Formula  Case  Theory  Result
wurtzite GaN with 33.3% In on the cation sublattice  (0001) film at 0% biaxial strain, one quasi-random Ga32In16N48 cell  r2SCAN+rVV10  mean Bader charge on Ga atoms 1.66 e; mean Bader charge on In atoms 1.56 e; mean Bader charge on N atoms -1.62 e
wurtzite GaN with 8.33% Sc on the cation sublattice  (0001) film at -3% biaxial strain, one quasi-random Ga44Sc4N48 cell  r2SCAN+rVV10  mean Bader charge on Ga atoms 1.67 e; mean Bader charge on Sc atoms 1.88 e; mean Bader charge on N atoms -1.69 e